- non-crystalline Nb2O5, one N2 molecule, most stable location in one simulation box, center-to-nearest-atom distance in undisturbed glass: 2.4 Å, shortest contact: N···O 2.61 Å: rev-vdW-DF2 on r2SCAN+rVV10 geometries (remark: not checked against measurements; a learned potential made the glass) solution energy (from the free gas, negative if bound) 0.10 eV
- hafnium (Hf) (P63/mmc, hexagonal), migration of the Ag interstitial: RPBE on r2SCAN geometries (remark: not checked against measurements; too small to resolve in some methods; activation energies built on it missed their lab check) migration barrier (in all three dimensions) 0.02 eV
- a-Ga-Zn-O (cation ratio Ga:Zn = 2:1), O atom (bonded to 2 Ga and 1 Zn; 3.53 Å from the defect) at interstitial H (charge +1; as a hydroxyl; nearest metals Ga at 2.3 Å, Ga at 2.4 Å, Ga at 2.6 Å, Ga at 3.3 Å and Ga at 3.3 Å): r²SCAN (remark: not checked against measurements; a learned potential made the glass; without the cell's charged background, about 0.2 eV higher per unit of positive charge; with the core hole its sign may differ) initial-state O 1s binding-energy shift (relative to its element's mean in the defect-free film) -0.09 eV, initial-state O 1s binding-energy shift (relative to the same atom without the defect) 0.10 eV
- gas-phase dissociative ionization e⁻ + SiF2(OSiMe3) → SiF2⁺ + OSiMe3 + 2 e⁻: CCSD(T)//ωB97X-D3(BJ) (remark: not checked against measurements) thermochemical threshold energy at 0 K 14.53 eV
- aqueous Si-Ge scission with F⁻ as the etching species (Si(GeH3)(OH)2-GeH3 cluster for SiGe), no further explicit solvent waters, etchant at 1 M, associative pathway: DLPNO-CCSD(T)/CBS//B3LYP-D4 plus ωB97M-V/SMD solvation (remark: this method missed its lab check; with so few waters the barrier may be far off; ωB97M-V's barriers for Ge and SiGe are far above those from measured etch rates) Gibbs energy barrier at 25 °C (largest rise from the reactants or any minimum reached first) 21.9 kJ/mol, log10 of the Eyring rate per bond in s⁻¹ (25 °C, 1 mol/L of etchant) 8.9
- ordered Hf0.5Zr0.5O2 (Pc, monoclinic), Sc_{Hf}–Va_{O}, polar orthorhombic phase, Hf and Zr in alternate (001) planes, charge 0, spin 1/2, on the O site with 2 Hf and 1 Zr at a mean 2.11 Å, about C1 symmetry, nucleus: O with 2 Hf at 2.09 to 2.34 Å and 2 Zr at 2.18 to 2.22 Å, 2.22 Å from the atom with the most spin: HSE06 isotropic ¹⁷O hyperfine coupling a -12.0 MHz, axial ¹⁷O hyperfine coupling b (A∥ = a + 2b) -3.98 MHz, net spin on the atom (in its Voronoi cell) 0.067 electrons, net s spin on the atom (in its PAW sphere) 0.001 electrons, net p spin on the atom (in its PAW sphere) 0.015 electrons
- gas-phase oxidative addition TaHCp2 + NH3 → TaH2(NH2)Cp2: r2SCAN-D4//ωB97X-D3(BJ) (remark: the same calculation in ωB97M-V missed its lab check on activation energies; strong spin-orbit coupling is left out) activation enthalpy at 298 K (from separated reactants, singlet path) 17.7 kJ/mol
- palladium monosilicide (PdSi) (Pnma, orthorhombic), free-standing (010) nanofilm (thickness 0.17 nm), 1 monolayer, 300 K, transport along [001]: RPBE on rescaled r2SCAN geometries (remark: not checked against measurements; as cut, the layer is separate chains rather than a bonded sheet; partly reconstructed from the ideal cut) ballistic conductance per width (Fermi level shifted by -0.2 eV) 2.40 G₀/nm, ballistic conductance per width (Fermi level shifted by -0.1 eV) 2.07 G₀/nm, ballistic conductance per width (Fermi level shifted by +0.1 eV) 0.900 G₀/nm, ballistic conductance per width (Fermi level shifted by +0.2 eV) 0.822 G₀/nm
- HfO2 (Pca21), Al on Hf's site next to Y on Hf's site, charge -1, spin 1/2, about C1 symmetry, nucleus: Hf with 7 O at 2.06 to 2.22 Å, 3.58 Å from the atom with the most spin: r2SCAN on HSE06 geometries (remark: this charge is never the stable one; the electron may be partly the host's own) net spin on the atom (in its Voronoi cell) -0.002 electrons
- La2O3(0001) (hexagonal, hydroxylated, 10.0 OH/nm²), band of the Hf-O stretch of O bonded to Hf and three La (mixed with the La-O stretch of O bonded to Hf and three La; one mode per cell) at the reacting site before the step O-HfCl3* + H2O → O-HfCl2(OH)* + HCl (earlier: HfCl4 binds at O-H and loses Cl as HCl), slab model with a cell area of 1.2 nm²: rev-vdW-DF2 (remark: such values missed their lab check in r2SCAN+rVV10; one of several forms of this termination) harmonic wavenumber 633 cm-1
- β-Ga2O3 (C2/m) with substitutional Ta_Ga at a concentration of 1.6×10²¹ cm⁻³ (4.17% of Ga sites), ordered neutral dopants, site CN = 6 (O neighbors), undoped-host lattice (r2SCAN), site sym. m, w/o SOC: LAK on r2SCAN geometries (remark: not checked against measurements) Fermi level above the conduction band edge 1.361 eV
- H-terminated diamond(111), reaction NH2(g) + H* → NH3(g) (abstraction by a radical) at a surface C atom, 0.88 nm² simulation cell: RPBE//r2SCAN+rVV10 (remark: not checked against measurements) adsorption energy before reaction (negative if bound) 0.00 eV, reaction energy (from the separated reactants to the separated products) -0.54 eV, reaction energy (from the separated reactants to the adsorbed products, before desorption) -0.52 eV, desorption energy of the gaseous product -0.03 eV